Simulation summary

compound & symmetry & case & functional & remark & result \\
\hline
Si$_3$N$_4$ on (001) silicon & - & N atom (bonded to 1 H at 1.02 Å and 3 Si at 1.79 to 1.88 Å; bonded to the added H; 2.0 Å into the amorphous Si3N4 from the interface) at interstitial H (charge +1; 1.5 Å into the amorphous Si3N4 from the interface) in a stack & PBEsol ΔSCF on HSE06 geometries & atoms' shifts narrowly missed their lab check; one small model of the interface & E$_B$ − ⟨E$_B$⟩ for N 1s (average taken inside the amorphous Si$_3$N$_4$ without the defect) 2.11 eV; initial-state N 1s CLS vs. the mean line of the defect-free a-Si$_3$N$_4$ interior 1.89 eV; final-state contribution to the N 1s core-level shift relative to the mean line inside defect-free amorphous Si$_3$N$_4$ 0.22 eV \\
reaction SnH$_3$(NH$_2$)(g) + e⁻ → SnH$_3$⁻(g) + NH$_2$(g) & - & - & B2GP-PLYP-D3(BJ)//ωB97X-D3(BJ) & not checked against measurements & thermochemical reaction threshold ΔE(0 K) 1.29 eV \\
4H-SiC & P63mc & F on C's site, 4H polytype, hexagonal (h) C site, charge +1, F relaxed off the site, no free-carrier scattering, 1e20 defects/cm³ & r²SCAN + T-matrix and Boltzmann transport & this method missed its lab check on dopants that give free carriers; the defect's scattering is probably a little low & mean phonon scattering rate at 2 THz due solely to defect-induced IFC changes 0.88 ns⁻¹; mean phonon scattering rate at 3 THz due solely to defect-induced IFC changes 6.1 ns⁻¹; mean phonon scattering rate at 4 THz due solely to defect-induced IFC changes 35 ns⁻¹; mean phonon scattering rate at 6 THz due solely to defect-induced IFC changes 210 ns⁻¹; mean phonon scattering rate at 8 THz due solely to defect-induced IFC changes 110 ns⁻¹; mean phonon scattering rate at 12 THz due solely to defect-induced IFC changes 95 ns⁻¹ \\
aqueous cleavage of the Si-O bond of Si(CH3)3-OSi(OH)3 (a cluster model of a silylated oxide or low-k film) by water (helped by ethylenediamine) & - & associative pathway, 3 additional explicit waters, etchant concentration 1 mol/L & ωB97M-V/SMD//B3LYP-D4 & this method missed its lab check & Δ‡G at 25 °C (greatest increase from the reactants or any preceding local minimum) 89.0 kJ/mol; log10(k$_{Eyring}$/s⁻¹) per bond at 25 °C with 1 mol/L etchant -2.8; log_10 of the per-bond second-order Eyring rate constant (M⁻¹ s⁻¹) at 25 °C in the dilute limit -2.8 \\
SiF$_4$ on Ru(0001) & - & - & rev-vdW-DF2 & - & largest F-Si bond length inside the adsorbate 1.58 Å \\
O at an interstitial site in a-Ga$_2$O$_3$ & - & site hosting a peroxo group at defect charge 0, each O bound to two Ga (1.97, 1.98 Å for one and 1.94, 1.95 Å for the other), Fermi level at the bottom of the conduction band, with respect to 1/2 O$_2$ & HSE06 (relaxed in HSE06) & a learned potential made the glass; not checked against measurements, and a related check on crystals missed; one site in one model & formation energy at charge 0 0.94 eV; formation energy at charge -1 -0.34 eV; formation energy at charge -2 -2.23 eV \\
OH-covered bixbyite In$_2$O$_3$(111), bridging OH site density 3.4 per nm² & - & reaction O-H* + HfCl4 → O-HfCl3* + HCl (first ligand exchange), surface supercell of 1.78 nm² & HSE06-D3(BJ)//r²SCAN+rVV10 & not checked against measurements & adsorption energy before reaction (negative if bound) -2.94 eV; reaction energy at the most stable site found, from separated reactants to separated products -1.50 eV \\
tetragonal (P42/nmc) ZrO2 with Al on 3.12% of the cation sites, Sc on 3.12% of the cation sites and compensating vacancies on 1.56% of the O sites & - & stress-free, one quasi-random Zr30AlScO63 cell & DFT-LDA & not checked against measurements & shortest axis of the pseudocubic unit cell 5.026 Å; b$_{pc}$ (a$_{pc}$ ≤ b$_{pc}$ ≤ c$_{pc}$) 5.026 Å; max(a$_{pc}$, b$_{pc}$, c$_{pc}$) 5.078 Å \\
Al-V co-doped m-ZrO$_2$ (P21/c), 6.25 cat% Al and 6.25 cat% V & - & fully relaxed, single Zr$_{28}$Al$_2$V$_2$O$_{64}$ SQS & r2SCAN meta-GGA & not checked against measurements & average high-frequency dielectric constant ε$_∞$ 4.94 \\
BF3 adsorbed on a free monolayer of MoS2, with one top S in 16 missing & - & coverage 0.72 per nm², intact & HSE06-D3//r²SCAN+rVV10 & not checked against measurements & energy of adsorption, negative when adsorption is favorable -0.25 eV \\
non-crystalline In–Ga–Zn oxide with [In]:[Ga]:[Zn] = 3:1:1 & - & O atom (bonded to 4 In and 1 Zn; 3.76 Å from the defect) at interstitial H (charge -1; as a hydroxyl; nearest metals Zn at 2.3 Å, Zn at 2.4 Å, Ga at 2.5 Å, Ga at 2.6 Å and In at 2.6 Å) & HSE06 on r²SCAN geometries & such values missed their lab check; a learned potential made the glass; it may ionize in a larger cell; metals trap two of the electrons, and in HSE06 such forms are almost never as stable as charge +1 & ¹⁷O quadrupolar coupling constant C_Q -2.65 MHz \\
unmodified tungsten (110) & - & ordered monolayer of the phosphonic acid C2H7O3P (R-PO(OH)2 → RPO3H* + ½ H2, R = ethyl), 4.04 × 10¹⁴ molecules/cm², 2 per cell & rev-vdW-DF2 & not checked against measurements & per-molecule reaction energy ΔE$_r$ (from the uncoated surface and gaseous reactant, ΔE$_r$ < 0 favorable) -2.83 eV; areal reaction energy ΔE/A (uncoated surface and gas as reference, ΔE < 0 favorable) -11.4 eV/nm²; work function of the bare surface 5.08 eV \\
Co at the Σ5 [001] symmetric tilt grain boundary with (210) boundary plane in fcc Ir & - & occupying Ir lattice sites, 1.21 solutes per nm² & GGA-PBEsol & - & Co solute magnetic moment 1.42 Bohr magnetons \\
polar orthorhombic (Pca21) Hf0.5Zr0.5O2 with La on 6.25% of the cation sites, Si on 3.12% of the cation sites and compensating vacancies on 1.56% of the O sites & - & stress-free, one quasi-random Zr15Hf14La2SiO63 cell & DFT-LDA & not checked against measurements & lattice parameter a 5.214 Å; unit-cell dimension along the b axis 5.030 Å; unit-cell edge c 5.081 Å \\
otherwise clean silicon (001)-(2×1) surface & - & reaction SiHCl* → Si* + HCl(g) (elimination from an adsorbed fragment; the group's Cl leaves with one of its own H atoms) bridging neighbouring atoms of two dimers in one row (Si and Si), surface supercell of 2.36 nm² & r²SCAN+rVV10 & not checked against measurements; a state with two lone dangling bonds may have a lower, spin-polarized form & reaction energy to the separated products 2.11 eV \\
shorted capacitor of wurtzite Al0.67Sc0.33N (0001) on Pt(111) and under Ti-ended TiN(111) & - & 8 cation planes thick, ordered alloy with zigzag chains of the rarer cation, fcc Pt and rock-salt TiN strained to fit the film, abrupt single-domain model, polarized away from the top interface & RPBE on r²SCAN+rVV10 geometries & not checked against measurements; the top electrode is strained by up to 5.6% & E$_⊥$ in the film (normal to the film plane, negative if opposing P) 8.1 MV/cm \\
α-quartz SiO$_2$ & No. 154 & gallium incorporated on the silicon sublattice ($\mathrm{Ga_{Si}}$), charge +1, spin 1, about C1 symmetry, nucleus: O with 1 Si at 1.69 Å and 1 Ga at 1.93 Å, with the most spin, mean of 2 alike & r²SCAN on HSE06 geometries & HSE06, which gave the structure, may spread the hole too far; in a test radical the isotropic part was over 25% off the all-electron value & isotropic hyperfine interaction with the oxygen-17 nucleus -38.1 MHz; electron–nuclear dipolar coupling constant T for ¹⁷O (A∥ = A$_{iso}$ + 2T) -49.2 MHz \\
Si(NH$_2$)$_2$⁺ + Cl + 2e⁻ channel in electron ionization of gaseous SiCl(NH$_2$)$_2$ & - & - & CCSD(T)//ωB97X-D3(BJ) & not checked against measurements & thermochemical reaction threshold ΔE(0 K) 10.96 eV \\
monoclinic HfO$_2$ & - & phosphorus incorporated on the hafnium sublattice ($\mathrm{P_{Hf}}$), total spin moment of 0 μB in the +1 charge state and 1 μB in the 0 charge state, with a metastable structure in the +1 charge state & HISS + one-dimensional multiphonon theory with HSE06 coupling & one charge is never the lowest (negative U); the carrier changes its orbital on the way; one vibration describes it poorly; the host also self-traps holes; such values missed their lab check badly, and real capture can be far faster & direct multiphonon-emission cross section for valence-band hole capture at 300 K, q = 0 1.2e-18 cm² \\
indium zinc oxide (amorphous, 2 In per 1 Zn) & - & O atom (bonded to 2 In and 1 Zn; to 2 In and 2 Zn without the defect; 2.07 Å from the defect) at interstitial H (charge +1; as a hydroxyl; nearest metals In at 2.6 Å, In at 2.6 Å, Zn at 2.7 Å, Zn at 2.8 Å and Zn at 3.0 Å) & r2SCAN meta-GGA & such values missed their lab check; a learned potential made the glass; includes a lasting rearrangement of the glass & ¹⁷O quadrupolar coupling constant C_Q 3.08 MHz; electric-field-gradient (EFG) asymmetry η 0.80 \\
full-Heusler LuPd$_2$Sn & - & at the r2SCAN equilibrium geometry & GGA-PBEsol & - & resistivity–mean free path product, constant-λ approximation 13.8 ×10⁻¹⁶ Ω m² \\
pre-reaction complex of the gas-phase ligand exchange ZrF$_4$ + SiH$_3$N(CH$_3$)$_2$ → Zr(N(CH$_3$)$_2$)F$_3$ + SiH$_3$F & - & singlet state & ωB97X-D3(BJ) & - & d(Zr–F) for the bond broken by the reaction 1.93 Å; MBO of the Zr–F bond that breaks in the reaction 0.83; d(Si–N) for the bond broken by the reaction 1.78 Å; MBO of the Si–N bond that breaks in the reaction 0.86; Zr–N distance (bond formed in the reaction) 2.43 Å; zirconium-nitrogen bond order from Mayer analysis for the bond that the reaction forms 0.30 \\
gaseous IrO2(OH)2⁺ & - & cation of: dihydroxodioxoiridium & ωB97M-V//ωB97X-D3(BJ) & - & spin multiplicity of the ground state 1 \\
wurtzite CdS & P63mc & Fe on Cd's site & DD-RSH-CAM & this method missed its lab check & most positive thermodynamically stable charge state 1 e; lowest stable charge state q 0.00 e \\